Simulation summary

| Crystal | Symmetry | Case | Functional | Remark | Result |
|---|---|---|---|---|---|
| Pd9Au2Zn intermetallic | P4/mmm, tetragonal | - | DFT-PBEsol | - | density of states within about 0.4 eV of the Fermi level 1.063 states/eV per atom |
| Y6Bi2Sb3Te | C2/m | neutral Sb interstitial, 36-atom cell | DFT (r2SCAN) | - | density of states within about 0.4 eV of the Fermi level 0.233 states/eV per atom |
| HfVMn4 intermetallic | F-43m, cubic | neutral point defect Vac_Hf, 24-atom supercell | DFT (LDA) | - | density of states within about 0.4 eV of the Fermi level 1.504 states/eV per atom; spin polarisation near the Fermi level 14.14 %; net spin moment of the cell 7.868 μB; largest spin moment on one atom 1.104 μB |
| Ta2Mo2S5Se3 | P3m1, trigonal | neutral point defect S_Se (site 2 of 3), 48-atom supercell | DFT (LDA) | doubtful: the cells may differ in a second way, such as a distortion that only some of them made, so their differences needn't come from the stated change | density of states within about 0.4 eV of the Fermi level 0.359 states/eV per atom |
| Hf2RhNiCu2Al2 | P-4m2, tetragonal | neutral point defect V_Ni, 32-atom supercell | hybrid DFT (HSE06) | - | density of states within about 0.4 eV of the Fermi level 0.410 states/eV per atom |
| NiSO | P4/nmm, tetragonal | - | hybrid DFT (HSE06) | - | density of states within about 0.4 eV of the Fermi level 0.269 states/eV per atom |
| Zr2Ag2InSn3 intermetallic | Fmmm, orthorhombic | - | MS-PBEl | - | density of states within about 0.4 eV of the Fermi level 0.442 states/eV per atom |
| La3TiAlS7 | P63 | - | DFT (r2SCAN) | doubtful: the cell's symmetry or starting geometry may have kept it from a lower structure | density of states within about 0.4 eV of the Fermi level 0.206 states/eV per atom; spin polarisation near the Fermi level 93.15 % |